Simulation summary

| Crystal | Space group | System | Theory | Remark | Result |
|---|---|---|---|---|---|
| silver zinc indium telluride (AgZnInTe3) | Cm, no. 8 | Sn at the In position (Sn_{In}), in the growth environment that most promotes this defect | r²SCAN+rVV10 with HSE06 band edges | - | E_f(q = +1, E_F = E_VBM) 0.24 eV; E_f(q = 0, E_F = E_VBM) 0.89 eV; E_f(q = -1, E_F = E_VBM) 1.74 eV |
| PtB2S4O16 | P-1, no. 2 | (-111) surface plane, terminated by O (out of BO) over O, B (out of BO) and 4 O | r²SCAN+rVV10 | - | tensile surface stress τ averaged over in-plane directions 0.6 N/m |
| ordered In0.125Ga0.875N | Cm, no. 8 | Mg at the In position (Mg_{In}) | DD-RSH-CAM | - | acceptor ionization energy (0/−) 0.12 eV; trap depth E_c − E_t (0/−) 2.94 eV |
| HfSiO4 | - | Ag migration by the interstitial mechanism, zircon-type, charge +1 | HSE06 | this method missed its lab check | energy barrier to migration along [0 0 1] 0.03 eV |
| magnesium hafnium oxide (MgHf2O5) | Cmcm, no. 63 | neutral missing Mg atom (v_{Mg}), Mg-rich growth conditions | r2SCAN | - | Δμ_tot 0.0 Bohr magnetons |
| K2Pb(OH)6 | R-3, no. 148 | missing O atom (v_{O}) | r²SCAN with HSE06 band edges | further charges may be stable | 0–0 transition energy for hole capture starting from charge state +1 2.13 eV; lattice relaxation energy for hole capture by the +1 charge state 1.40 eV; mean energy of the phonons coupled to hole capture by a centre of charge +1 78 meV; classical hole capture barrier from the configuration coordinate diagram (initial charge +1) 0.09 eV |
| CdSbS2Br | C2/m, no. 12 | (101) surface plane, terminated by S over S and Br | r2SCAN | - | outward relaxation of surface S atoms relative to the slab center -0.01 Å |
| gadolinium cobalt germanide (Gd3Co2Ge4) | C2/m, no. 12 | (100) surface plane, terminated by half a layer of Gd over Ge | r2SCAN | - | tensile surface stress τ averaged over in-plane directions 1.2 N/m |
| gallium arsenide (GaAs) | - | Li-vacancy pair (Li_{i}–v_{Ga}) | HSE06 | the atom fills the vacancy; v_Ga can rearrange into a lower defect | binding energy of the complex (positive if bound) for Fermi level at the valence band maximum 0.86 eV; binding energy of the complex (positive if bound) for Fermi level in the middle of the gap 2.27 eV; binding energy of the complex (positive if bound) for Fermi level at the conduction band minimum 2.29 eV; binding energy of the complex (positive if bound) for neutral defects 2.21 eV |
| Y2MgFeC | P4/mmm | (110) surface, ending in half a plane of Y over MgFeC | r2SCAN | - | vacuum work function 2.9 eV |
| ordered In0.125Al0.875N | Cm, no. 8 | - | r2SCAN | - | cell volume per atom 11 Å³/atom |
| Ta4C3N | Pm-3m, no. 221 | (210) surface plane, terminated by TaC (out of Ta2CN) over Ta2C2 | r2SCAN | - | vacuum work function 3.9 eV |